| formula | system | method | remark | result |
|---|---|---|---|---|
| C₂H₂ on a distorted clean cubic TaN(100) surface | adsorbed without dissociation, 0.65/nm² | r2SCAN+rVV10 | the thin slab distorts; the surface is metastable, as it has a lower form; a bond of the surface opens | shortest bond from adsorbate C to surface Ta 2.15 Å; shortest bond from adsorbate C to surface N 1.39 Å; largest change in C-C bond length on adsorption 0.236 Å; largest change in C-H bond length on adsorption 0.036 Å |
| CH₂CN adsorbed on the (10-12) facet of TaSi₂ with Si as the terminating layer | - | rev-vdW-DF2 | - | shortest bond from adsorbate C to surface Ta 2.52 Å; shortest bond from adsorbate C to surface Si 1.94 Å; shortest bond from adsorbate N to surface Si 1.79 Å; shortest bond from adsorbate N to surface Ta 2.15 Å; C-H bond length within the adsorbate 1.09 Å; C-C bond length within the adsorbate 1.40 Å |